Q: What does rVV10 give for potassium peroxide (space group Cmce)?
A: The heat of formation is -1.25 eV/atom.
Experiment gives it a formation enthalpy of -494.1 kJ/mol (298.15 K).

Task: estimate the r2SCAN+rVV10 result for La3Si2 (space group P4/mbm).
Answer: heat of formation -0.71 eV/atom

Q: What does PBE give for Ba(IO3)2·H2O (space group C2/c)?
A: The heat of formation is -1.04 eV/atom.
Experimentally, it has a formation enthalpy of -1296 kJ/mol for Ba(IO3)2(H2O) (monoclinic).

Task: estimate the PBE result for C15 TaCo2.
Answer: heat of formation -0.23 eV/atom